Computed values

We ran r2SCAN on the (110) surface of V4W3Cr (space group P4/mmm, #123) (6.4 Å thick film) and found that its density of states within about 0.2 eV of the Fermi level is 1.057 states/eV per atom.
When CaIrO4 (space group P2_1/c, #14) is calculated with PBEsol, the volume is 11.6 Å³/atom.
When a neutral bismuth vacancy defect in Ti6PdBi (space group Pm-3, #200) (32-atom host supercell) is calculated with PBEsol, the density of states within about 0.4 eV of the Fermi level is 1.258 states/eV per atom.
When Te substituting for Se (site 1 of 2) in CuBSe2 (space group Pna21) (1 in 16) is calculated with PBEsol, the substitution energy is 0.80 eV.